DFT results

At the TASK level, near-interface H interstitial in GeO2/Ge(110) (amorphous GeO2 layer, 1.3 Å away from interface 2, bonded to 1 oxygen atom(s) when the charge is +1 and 1 when it is -1) (remark: one site in one model; a metastable level in HSE06; its rebonding leaves an atom further out short of a bond; the H stays a proton, with its electrons on the stack's own atoms; its depth differs with its charge; the same calculation in HSE06 missed its lab check) shows a 0/-1 trap level above the germanium valence band edge of 0.70 eV.
According to hybrid DFT (HSE06), near-interface O interstitial in HfO2/Ge(001) (5.9 Å into the amorphous HfO2 from interface 1, the upper (001) face of Ge against HfO2, bonded to 3 Hf + 1 O at charge 0, bonded to 3 Hf at charge -2) (remark: one site in one model; one charge is only metastable; this method missed its lab check) has a 0/-1 trap level above the germanium valence band edge of 0.74 eV, an Ec − E(0/-1), Ge of -0.07 eV, a (0/-1) charge transition level above the VBM of amorphous HfO2 of 2.67 eV and a (0/-1) charge transition level below the CBM of amorphous HfO2 of 2.89 eV.
At the TASK level, a vacant O site with F introduced at the defect near the boundary between Al2O3 and (001)-oriented Ge (located 0.4 Å into the amorphous Al2O3 film from interface 1, the upper (001) germanium surface) (remark: one site in one model; a metastable level in HSE06; includes a wider rearrangement of the stack; its depth differs with its charge; the same calculation in HSE06 missed its lab check) shows a 0/-1 trap level above the germanium valence band edge of 0.24 eV.
According to TASK, a regular Ge-Si bond near the interface of SiO2 on Ge(001) (0.2 Å into the amorphous SiO2 from interface 2, at a site bonded to 2 Ge + 1 O + 1 Si) (remark: one site in one model; one charge is only metastable; includes a wider rearrangement of the stack; the defect moves or rebonds away from this site; not converged with the cell's size; the same calculation in HSE06 missed its lab check) has a +2/+1 trap level above the germanium valence band edge of -0.42 eV.
According to TASK, interstitial H near the interface of pseudomorphic Ge on Si(001) (depth 7.3 Å in Ge (interface 1), bonded to 2 Ge in charge state +1 and to 1 Ge in charge state -1) (remark: one site in one model; one charge is only metastable; a charge may be bound only by the small cell; the same calculation in HSE06 missed its lab check) has a 0/-1 trap level above the germanium valence band edge of -0.25 eV.